Q: What does r2SCAN on r2SCAN+rVV10 geometries give for a C atom (in C4H13MoN2O; bonded to 3 H and N; one of 4 alike) of the adsorbed product of the step O-Mo(NMe2)3* + H2O → O-Mo(NMe2)2(OH)* + HNMe2 (earlier: Mo(NMe2)4 binds at O-H and loses NMe2 as HNMe2) on α-cristobalite SiO$_2$(101) with 4.9 Q³ silanols/nm² (at a coverage of 0.61/nm²) (remark: not fully relaxed in its magnetic state; the product may have lower forms)?
A: The Bader charge of C (ground state) is 0.31 e, the Bader charge of C (with the core hole, counting its charge) is -0.79 e, the adsorbate's gain of Bader electrons with the core hole (which overstates the charge transfer) is 0.11 and the range of the initial-state C 1s shifts over the like atoms (highest less lowest) is 0.34 eV.

Q: What does RPBE//rev-vdW-DF2 give for Ir(CH$_2$CCH$_2$) adsorbed on Si-terminated IrSi(011) (b < a < c) precovered with 16.5 Si nm⁻² (cell cross-section 1.57 nm^2) (remark: the same calculation in rev-vdW-DF2 missed its lab check on clean surfaces; the surface itself rearranges)?
A: The formation energy (against Ir(s), CH4(g) and H2(g)) is 3.07 eV and the change in adsorption energy from the clean surface (positive if weaker) is -1.29 eV.

Q: What does rev-vdW-DF2 give for Al(dmap)(CH3)2 adsorbed on Al-terminated NiAl(100) (dmap: 1-dimethylamino-2-propoxide) (remark: some starts fell apart, so it may be short-lived)?
A: The zero-point energy change on adsorption is 0.01 eV, the work function change on adsorption (one adsorbate per 1.49 nm²) is -0.99 eV and the highest harmonic wavenumber of the adsorbate is 3026 cm-1.

Q: What does r2SCAN+rVV10 give for the reaction Zn(C2H5)2(g) → ZnC2H5* + C2H5* (dissociative adsorption; ZnC2H5 goes to the N atom and C2H5 to the Al atom) at two bonded surface atoms (bare Al and bare N) on bare AlN(10-10) (slab area 1.23 nm² per cell) (remark: charges from the smooth valence density)?
A: The total Bader charge of the atoms that came from the gas (with the products adsorbed) is -0.24 e.